When the In5GaAs2Sb4(100) surface (No. 5) (d_slab = 20.1 Å) is calculated with PBEsol, the calculated E_gap is 0.00 eV.
When the Sc3RhCo2Ge3(010) surface (No. 38) (d_slab = 16.6 Å) is calculated with PBEsol, the electron work function is 3.75 eV.
We ran TASK on ScZr4N4 (No. 87) and found that its mean density of states in a window of roughly ±0.2 eV centred on E_F is 0.337 states/eV per atom.
We ran PBEsol on the gallium arsenate(110) surface (No. 20) (d_slab = 10.0 Å) and found that its E_vac − E_CBM is 5.07 eV.
We ran r²SCAN on Sr4Ag2Cu2BiAs3 (No. 44) and found that its cell volume per atom is 25.2 Å³ per atom.
We ran r²SCAN on NiCo2Se4 (No. 12) and found that its mean density of states in a window of roughly ±0.2 eV centred on E_F is 0.534 states/eV per atom.
We ran SCAN+rVV10 on the YInGaN3(001) surface (No. 4) (d_slab = 10.6 Å) and found that its ionization potential is 3.87 eV.
When neutral Sn on the Ge site in ordered InSn0.5Ge0.5Te2 (No. 10) (pure-element reservoirs, 32-atom supercell) is calculated with r²SCAN+rVV10+SOC, the E_f is -0.51 eV.
We ran r²SCAN+rVV10 on a neutral H interstitial in SrIrRhO6 (P312) (27-atom cell) and found that its mean density of states in a window of roughly ±0.4 eV centred on E_F is 0.389 states/eV per atom, its DOS spin polarization near E_F is 8.20 %, its net spin magnetization integrated over the cell is 7.038 Bohr magnetons and its maximum local spin moment is 0.990 Bohr magnetons.
When TiCo3Al2 (No. 123) is calculated with LDA, the calculated E_gap is 0.00 eV.
When an Au-on-Pt substitution (site 2 of 3) in Ca2MgPt4Ge3 (No. 21) (substituted fraction x = 1/12) is calculated with vdW-DF3-opt1 (remark: doubtful: the cells may differ in a second way, such as a distortion that only some of them made, so their differences needn't come from the stated change), the mean density of states in a window of roughly ±0.4 eV centred on E_F is 0.505 states/eV per atom.
When the neutral H interstitial in ordered La3SnTe1.5S0.5 (No. 2) (pure-element reservoirs, 36-atom supercell) is calculated with BEEF-vdW (remark: doubtful: it includes the strain energy of another functional's geometry), the E_f is -0.19 eV.